cubic LiF(111) (#225), 16.1 Å slab, relaxed in the 1×1 cell, cut between atomic planes 1.15 Å apart, with Li outermost on one side and F on the other, on the side cut with Li outermost, for the Li atom 2.35 Å below the outermost atom by r2SCAN (remark: a lower structure may be missing; may depend on the slab's thickness) => outward displacement from the ideal bulk position -0.13 Å, in-plane displacement from the bulk position 0.00 Å, partial charge from Bader analysis 0.91 e, shortest lithium-fluorine distance 1.905 Å, magnetic moment on the atom 0.00 μB